An O atom (bonded to 2 In, 1 Ga and 1 Zn at 1.92 to 2.27 Å) in a-InGaZnO<sub>4</sub> (cooling rate 3 K/ps) (quenched sample no. 8, free of defects) was studied in LAK on r²SCAN geometries (remark: such values missed their lab check; a learned potential made the glass), where its quadrupole coupling C_Q of ¹⁷O equals 1.27 MHz.
Within LAK on r²SCAN geometries, an O atom (bonded to 2 In and 1 Ga; 2.50 Å from the defect) at an O vacancy holding one H (charge +1; as H on metal; the missing O was bonded to 1 In and 2 Ga; nearest metals Ga at 1.8 Å, In at 2.0 Å, Ga at 2.7 Å, Zn at 3.2 Å and In at 3.3 Å) in non-crystalline In–Ga–Zn oxide with [In]:[Ga]:[Zn] = 2:1:1 (remark: such values missed their lab check; a learned potential made the glass; the sign means little, as η is near 1) is found to have a quadrupole coupling C_Q of ¹⁷O of -4.60 MHz.
Within LAK on r²SCAN geometries, an O atom (bonded to 3 In and 1 Zn; 3.23 Å from the defect) at interstitial H (charge -1; as a hydroxyl; nearest metals In at 2.6 Å, In at 2.7 Å, In at 3.0 Å, In at 3.0 Å and In at 3.1 Å) in non-crystalline In–Ga–Zn oxide with [In]:[Ga]:[Zn] = 3:1:2 (remark: such values missed their lab check; a learned potential made the glass; the structure isn't a minimum in HSE06; it may ionize in a larger cell; metals trap two of the electrons, and in HSE06 such forms are almost never as stable as charge +1; includes a lasting rearrangement of the glass) is found to have a quadrupole coupling C_Q of ¹⁷O of 3.08 MHz.
An O atom (bonded to 2 In and 1 Zn; 2.92 Å from the defect) at an O vacancy holding one H (charge +1; as H on metal; the missing O was bonded to 2 In, 1 Ga and 1 Zn; nearest metals In at 1.8 Å, Zn at 2.2 Å, Ga at 2.2 Å, In at 2.5 Å and Zn at 3.4 Å) in non-crystalline In–Ga–Zn oxide with [In]:[Ga]:[Zn] = 1:3:6 was studied in LAK on r²SCAN geometries (remark: such values missed their lab check; a learned potential made the glass; includes a lasting rearrangement of the glass), where its quadrupole coupling C_Q of ¹⁷O equals 3.19 MHz.
An O atom (bonded to 1 In and 3 Zn at 1.97 to 2.17 Å) in indium zinc oxide (amorphous, 1 In per 5 Zn) (quenched sample no. 1, free of defects) was studied in HSE06 on r²SCAN geometries (remark: such values missed their lab check; a learned potential made the glass), where its quadrupole coupling C_Q of ¹⁷O equals -1.89 MHz.
An O atom (bonded to 2 In and 2 Zn; 2.97 Å from the defect) at interstitial H (charge -1; as H on metal; nearest metals In at 1.9 Å, In at 1.9 Å, In at 2.8 Å, Zn at 3.0 Å and Zn at 3.2 Å) in non-crystalline In–Ga–Zn oxide with [In]:[Ga]:[Zn] = 5:1:6 was studied in HSE06 on r²SCAN geometries (remark: such values missed their lab check; a learned potential made the glass; usually not the lowest form at this charge), where its quadrupole coupling C_Q of ¹⁷O equals 4.27 MHz.
An O atom (bonded to 2 Ga and 1 Zn at 1.83 to 1.98 Å) (the lower in coupling of 2 such) in gallium zinc oxide (amorphous, 2 Ga per 1 Zn) (quenched sample no. 2, free of defects) was studied in LAK on r²SCAN geometries (remark: such values missed their lab check; a learned potential made the glass), where its quadrupole coupling C_Q of ¹⁷O equals 4.27 MHz.
Within LAK on r²SCAN geometries, an O atom (bonded to 2 In, 1 Ga and 1 Zn; to 3 In and 1 Zn without the defect; 1.79 Å from the defect) at interstitial H (charge -1; as a hydroxyl; nearest metals In at 2.4 Å, Zn at 2.5 Å, In at 2.5 Å, In at 2.8 Å and In at 2.9 Å) in non-crystalline In–Ga–Zn oxide with [In]:[Ga]:[Zn] = 4:1:1 (remark: such values missed their lab check; a learned potential made the glass; metals trap two of the electrons, and in HSE06 such forms are almost never as stable as charge +1; includes a lasting rearrangement of the glass) is found to have a quadrupole coupling C_Q of ¹⁷O of -1.32 MHz.
An O atom (bonded to 3 In and 1 Ga at 2.10 to 2.27 Å) in non-crystalline In–Ga–Zn oxide with [In]:[Ga]:[Zn] = 3:1:1 (quenched sample no. 1, free of defects) was studied in r2SCAN meta-GGA (remark: such values missed their lab check; a learned potential made the glass), where its quadrupole coupling C_Q of ¹⁷O equals -1.09 MHz and its field-gradient asymmetry η equals 0.10.
An O atom (neighbours Zn at 1.94 Å (which has 4 O), In at 2.09 Å (5 O), In at 2.24 Å (6 O), Zn at 2.27 Å (4 O); 1.68 Å from the defect) at an O vacancy (charge +2; the missing O was bonded to 1 In and 3 Zn; nearest metals Zn at 1.9 Å, In at 2.1 Å, Zn at 2.2 Å, Zn at 3.1 Å and Zn at 3.2 Å) in amorphous In-Zn oxide (In:Zn = 1:1) was studied in HSE06 on r²SCAN geometries (remark: such values missed their lab check; a learned potential made the glass), where its quadrupole coupling C_Q of ¹⁷O equals 3.15 MHz and its field-gradient asymmetry η equals 0.34.
Within r2SCAN meta-GGA, an O atom (bonded to 1 In, 1 Ga and 1 Zn; 2.76 Å from the defect) at an O vacancy holding one H (charge +1; as H on metal; the missing O was bonded to 3 Ga; nearest metals Ga at 1.8 Å, Ga at 2.0 Å, Ga at 2.1 Å, Ga at 2.8 Å and Ga at 3.4 Å) in non-crystalline In–Ga–Zn oxide with [In]:[Ga]:[Zn] = 1:4:1 (remark: such values missed their lab check; a learned potential made the glass) is found to have a quadrupole coupling C_Q of ¹⁷O of 3.71 MHz and a field-gradient asymmetry η of 0.61.
Within LAK on r²SCAN geometries, an O atom (bonded to 3 In and 1 Ga at 1.85 to 2.23 Å) in non-crystalline In–Ga–Zn oxide with [In]:[Ga]:[Zn] = 10:1:1 (quenched sample no. 4, free of defects) (remark: such values missed their lab check; a learned potential made the glass) is found to have a quadrupole coupling C_Q of ¹⁷O of 1.96 MHz.
An O atom (bonded to 2 Ga and 1 Zn at 1.82 to 2.00 Å) (the higher in coupling of 2 such) in non-crystalline In–Ga–Zn oxide with [In]:[Ga]:[Zn] = 1:3:2 (quenched sample no. 1, free of defects) was studied in HSE06 on r²SCAN geometries (remark: such values missed their lab check; a learned potential made the glass), where its quadrupole coupling C_Q of ¹⁷O equals 5.86 MHz.
An O atom (neighbours Ga at 1.92 Å (which has 4 O), Zn at 1.97 Å (4 O), Zn at 1.99 Å (4 O), Zn at 2.05 Å (4 O); 2.48 Å from the defect) at an O vacancy (charge +2; the missing O was bonded to 1 In and 3 Zn; nearest metals Zn at 2.0 Å, Zn at 2.0 Å, Zn at 2.3 Å, In at 2.4 Å and In at 3.3 Å) in non-crystalline In–Ga–Zn oxide with [In]:[Ga]:[Zn] = 1:1:2 was studied in r2SCAN meta-GGA (remark: such values missed their lab check; a learned potential made the glass; includes a lasting rearrangement of the glass), where its quadrupole coupling C_Q of ¹⁷O equals 2.09 MHz and its field-gradient asymmetry η equals 0.82.
Within r2SCAN meta-GGA, an O atom (bonded to 4 In; 2.76 Å from the defect) at an O vacancy (charge +2; the missing O was bonded to 3 In; nearest metals In at 1.9 Å, In at 2.3 Å, In at 2.4 Å, In at 3.1 Å and Ga at 3.2 Å) in amorphous In-Ga oxide (In:Ga = 1:1) (remark: such values missed their lab check; a learned potential made the glass) is found to have a quadrupole coupling C_Q of ¹⁷O of 1.69 MHz and a field-gradient asymmetry η of 0.75.